Sc2InAl5N8 [Pm], neutral N vacancy (site 5 of 8), 32-atom cell
functional: DFT (r2SCAN)
mean outward relaxation of the nearest neighbours around the defect: -0.019 Å
largest displacement magnitude among host-lattice atoms: 0.369 Å

Zr2TiMo3N6 [P312], P substituting for N, 1 in 18
functional: hybrid DFT (HSE06)
remark: doubtful: the cells may differ in a second way, such as a distortion that only some of them made, so their differences needn't come from the stated change
N(E) within ~0.4 eV of EF: 0.198 states/eV per atom

LiNbO3-type NiTiO₃
functional: DFT (PBEsol)
remark: not the ground state
highest spin moment of any atom: 1.487 μ_B
measured: NiTiO3 (trigonal, R-3): ordered moment = 2.2 μB (for Ni, 4.2 K)

NiAu5Cu6 [Cmmm], (010) surface, 5.8 Å film
functional: hybrid DFT (HSE06)
theoretical energy band gap: 0.0 eV

Ga4GeSb2Te [I-42m], Bi substituting for Sb, 1 in 10
functional: DFT (r2SCAN)
energy of substitution: 0.5 eV

rhombohedral SnCu₂Cl₆ [R3], 2D slab, 1-layer slab
functional: rVV10
electron effective mass m*: 0.35 mₑ

CsMnCl3 [Pm-3m], Fe substituting for Mn, 1 in 8
functional: DFT (PBEsol)
remark: doubtful: the run may have ended in a false, metastable or unconverged electronic or spin state
energy of substitution: 1.4 eV

LaRhGe [C2/m], (001) surface, 5.2 Å film
functional: DFT (r2SCAN)
theoretical energy band gap: 0.0 eV